Zn3SeC3 in P-6m2, no. 187
functional: HISS
volume: 13.1 Å³/atom